* rhombohedral GaInZnO₄ (R3m), Si on the O site, site 3a, local environment Zn: 1, In: 3, mean bond length at the site 2.13 Å: DD-RSH-CAM (remark: this charge state isn't settled) off-center distance of the Si dopant, charge state +6 2.03 Å